When a SrLaFeO4(110) slab in I4mm, no. 107 is calculated with the study of adsorption in HSE06 (starting from r2SCAN's structures), the adsorption energy of OH by HSE06 is 0.25 eV.

We ran the study of adsorption in HSE06 (starting from r2SCAN's structures) on the (11-1) surface of Zn4O(AsO4)2 in P21/c and found that its adsorption energy of OH by HSE06 is 2.37 eV.

We ran the study of adsorption in HSE06 (starting from r2SCAN's structures) on a Sc2Ti2O7(111) slab in C2/m, no. 12 and found that its adsorption energy of OH by HSE06 is 1.66 eV.

When the (001) surface of WTe3O12 in P-1 is calculated with the study of adsorption in HSE06 (starting from r2SCAN's structures), the adsorption energy of OH by HSE06 is 1.92 eV.

When a tetragonal perovskite BaTiO3(110) slab is calculated with the study of adsorption in HSE06 (starting from r2SCAN's structures), the adsorption energy of OH by HSE06 is 1.00 eV.

We ran the study of adsorption in HSE06 (starting from r2SCAN's structures) on a La2FeGaO6(111) slab in P21/c, no. 14 and found that its adsorption energy of OH by HSE06 is 0.41 eV.

When a Cu2GeO3(010) slab in Cc, no. 9 is calculated with the study of adsorption in HSE06 (starting from r2SCAN's structures), the adsorption energy of OH by HSE06 is 0.83 eV.

When a La2Ni2Bi(010) slab in Cmmm, no. 65 is calculated with the study of adsorption in HSE06 (starting from r2SCAN's structures), the adsorption energy of OH by HSE06 is -1.18 eV, the adsorption energy of Cl by HSE06 is -2.02 eV and the adsorption energy of Cl less that of OH by HSE06 is -0.844 eV.